According to N12, a BaAuZnGa<sub>2</sub>(100) slab (I-4m2) (9.2 Å film) (remark: doubtful: it includes the strain energy of another functional's geometry) has a surface energy of 0.7 J/m2.
According to PBEsol, the (010) surface of CaRhBi (Pnma) (4.7 Å film) has a surface energy of 0.7 J/m2.
According to PBEsol, an Au<sub>2</sub>Bi<sub>3</sub>(0001) slab (P6<sub>3</sub>/mmc) (20.0 Å film) has a surface energy of 0.6 J/m2.
At the PET-MAD-S 1.6 (machine-learned potential) level, a TiNb<sub>2</sub>Ru<sub>3</sub>(110) slab (P4/mmm) (8.6 Å film) shows a surface energy of 2.3 J/m2.
At the r2SCAN level, a Mg<sub>8</sub>Au<sub>3</sub>Sn<sub>2</sub>(010) slab (Cmmm) (13.7 Å film) shows a surface energy of 0.9 J/m2.
At the r2SCAN level, an ordered Cd<sub>0.8</sub>Zn<sub>0.2</sub>S<sub>0.2</sub>Se<sub>0.8</sub>(11-20) slab (R3m) (6.3 Å film) shows a surface energy of 0.4 J/m2.
According to r2SCAN, a Sc<sub>5</sub>Co<sub>4</sub>Cu(110) slab (P4/mmm) (8.7 Å film) has a surface energy of 1.8 J/m2.
According to BEEF-vdW, a La<sub>3</sub>Cu<sub>2</sub>Sn<sub>2</sub>(100) slab (Immm) (10.9 Å film) (remark: doubtful: it includes the strain energy of another functional's geometry) has a surface energy of 1.1 J/m2.
At the HISS level, a NbRu<sub>3</sub>Co<sub>2</sub>Al<sub>4</sub>(110) slab (P4mm) (8.5 Å film) (remark: doubtful: it includes the strain energy of another functional's geometry) shows a surface energy of 2.5 J/m2.
According to HSE06, a Ti<sub>3</sub>AsSe<sub>3</sub>(10-10) slab (P6<sub>3</sub>/m) (8.5 Å film) (remark: doubtful: it includes the strain energy of another functional's geometry) has a surface energy of 0.9 J/m2.
At the HSE06 level, the (11-20) surface of KPrS2 (R-3m) (4.1 Å film) (remark: doubtful: it includes the strain energy of another functional's geometry) shows a surface energy of 0.2 J/m2.
At the HSE06 level, the (100) surface of Ni6SbTe2 (I4mm) (3.8 Å film) (remark: doubtful: it includes the strain energy of another functional's geometry) shows a surface energy of 1.2 J/m2.
According to SevenNet-l3i5 (machine-learned potential), a Sr<sub>3</sub>MgIn(001) slab (Cmcm) (8.7 Å film) has a surface energy of 0.2 J/m2.
According to r2SCAN+D3(BJ)+SOC, a LaYPS(11-20) slab (R3m) (8.1 Å film) (remark: doubtful: it includes the strain energy of another functional's geometry) has a surface energy of 1.5 J/m2.
At the r2SCAN level, a LaSe<sub>2</sub>(001) slab (P2<sub>1</sub>/c) (16.8 Å film) shows a surface energy of 0.7 J/m2.
According to r2SCAN+SOC, the (100) surface of PdGa3 (Cmcm) (6.8 Å film) (remark: doubtful: it includes the strain energy of another functional's geometry) has a surface energy of 0.9 J/m2.
According to HSE06, a ZrNi<sub>2</sub>Si<sub>2</sub>(100) slab (I4/mmm) (7.5 Å film) (remark: doubtful: it includes the strain energy of another functional's geometry) has a surface energy of 2.5 J/m2.
According to r2SCAN, an orthorhombic RuB<sub>2</sub>(110) slab (7.3 Å film) has a surface energy of 2.2 J/m2.
At the HSE06 level, a TiAu<sub>3</sub>Zn<sub>2</sub>(110) slab (P4/mmm) (6.5 Å film) (remark: doubtful: it includes the strain energy of another functional's geometry) shows a surface energy of 1.1 J/m2.
At the PBEsol level, a SrLaGe<sub>4</sub>(100) slab (I-4m2) (9.0 Å film) shows a surface energy of 0.8 J/m2.
According to r2SCAN, a CaSc<sub>2</sub>Pd<sub>2</sub>(100) slab (P4/mbm) (3.9 Å film) has a surface energy of 1.2 J/m2.
According to PET-OMat-S (machine-learned potential), the (100) surface of FePt3Ga (C2/c) (6.5 Å film) has a surface energy of 1.3 J/m2.
According to HSE06, a Mg<sub>6</sub>Pd<sub>5</sub>Sn(010) slab (Immm) (10.0 Å film) (remark: doubtful: it includes the strain energy of another functional's geometry) has a surface energy of 1.1 J/m2.
At the HSE06 level, a (110)-oriented surface of AgAsBaTe3 (P21/m) (7.8 Å thick) shows a surface energy of 0.2 J/m2.
At the HSE03 level, the (10-10) surface of Mg3Pd4Al2 (P-3m1) (11.3 Å film) (remark: doubtful: it includes the strain energy of another functional's geometry) shows a surface energy of 1.4 J/m2.
According to r2SCAN+D3(BJ), a Sr<sub>4</sub>Ag(001) slab (I4/m) (6.0 Å film) has a surface energy of 0.6 J/m2.
At the HSE06 level, the (110) surface of Ti2Ga3 (P4/m) (4.4 Å film) (remark: doubtful: it includes the strain energy of another functional's geometry) shows a surface energy of 2.1 J/m2.
At the HSE06 level, a Ba<sub>4</sub>Mg<sub>3</sub>Ag(110) slab (P4/mmm) (11.9 Å film) (remark: doubtful: it includes the strain energy of another functional's geometry) shows a surface energy of 0.4 J/m2.
At the PBEsol level, a Pd<sub>4</sub>Au<sub>3</sub>Sn(100) slab (I4/mmm) (6.3 Å film) shows a surface energy of 1.4 J/m2.
According to r2SCAN, a Nb<sub>2</sub>Co<sub>2</sub>In(100) slab (P4/mbm) (3.5 Å film) has a surface energy of 2.1 J/m2.
At the PBEsol level, the (111) surface of CmPd3 (Pm-3m) (9.4 Å film) (remark: not the ground state) shows a surface energy of 1.5 J/m2.
At the r2SCAN+SOC level, a Zr<sub>2</sub>PtSi<sub>2</sub>(100) slab (P4/mbm) (9.5 Å film) shows a surface energy of 2.0 J/m2.